Formula	Method	d_TS(Rh-C), breaking bond [Å]	Rigid-slab imaginary frequency at the first-order saddle point, given as a positive number [cm-1]	net Bader charge on the adsorbate in the activated complex [e]	Zero-point energy contribution to the forward activation barrier [eV]
reaction Rh(CH2CHCCH2)(Cp)* → Rh(Cp)* + CH2CHCCH2* on Rh(211)	rev-vdW-DF2	2.59	31	-0.39	-0.01